Simulation summary

r²SCAN ΔSCF on r²SCAN+rVV10 geometries gives a surface Zn atom (bonded to 3 O, and to N of the adsorbate; 1.6 Å below the adsorbate-free surface's top heavy atom; one of 2 alike) beside intact adsorbed N2H4 on clean surface of InGaZnO4 in the amorphous phase (adsorbate coverage of 0.86 per nm²) (remark: its lab check passed, but had no case like this; one small patch, and a learned potential made the glass) a Zn 2p3/2 chemical shift referenced to the substrate's own Zn 2p3/2 line of 0.41 eV, a Zn 2p3/2 BE shift from the substrate line (initial-state part only) of 0.29 eV and a relaxation contribution to the Zn 2p3/2 chemical shift with respect to the substrate peak of 0.12 eV.
r²SCAN+rVV10 gives the etch step (*O)3Si(CH3) + HCl(g) → (*O)3SiCl + CH4(g) (HCl replacing CH3) on amorphous SiO2 with 4.1 Si-CH3 per nm² (at the Si that starts bonded to O at 1.61, O at 1.64, O at 1.66 and C at 1.84 Å, whose 1.84 Å bond breaks, 1.45 nm² cell) (remark: one patch of a glass that a learned potential made; one site of one small amorphous model; charges from the smooth valence density) a Bader charge of the reacting Si atom at the transition state of 3.13 e, a Bader charge of the reacting C atom at the transition state of -0.62 e, a Bader charge of the reacting Cl atom at the transition state of -0.65 e and a Bader charge of the reacting H atom at the transition state of 0.20 e.
PBEsol on rescaled r²SCAN geometries gives a freestanding NW (wire axis ∥ [100], D = 0.62 nm) of tantalum arsenide (TaAs) (I41md) (wire stoichiometry Ta3As3, 6 atoms in the 1D unit cell, temperature 300 K, axial current flow) (remark: not checked against measurements) a G_ball (ΔEF = -0.2 eV) of 4.99 G₀, a G_ball (ΔEF = -0.1 eV) of 4.99 G₀, a G_ball (ΔEF = +0.1 eV) of 4.98 G₀ and a G_ball (ΔEF = +0.2 eV) of 4.59 G₀.
DFT (LDA) gives polar orthorhombic (Pca21) Hf0.5Zr0.5O2 with In on 12.5% of the cation sites and Nb on 12.5% of the cation sites (stress-free, one quasi-random Hf12Zr12In4Nb4O64 cell, uniform polarization reversal with oxygen crossing the cation planes, through Pbcm) (remark: not checked against measurements) a ferroelectric switching barrier of 130.4 meV per formula unit, a ΔE(reversed − initial), same dopant site occupancy of 2.0 meV per formula unit and a spontaneous polarisation along c, taken as half the switched charge of 66.9 μC/cm2.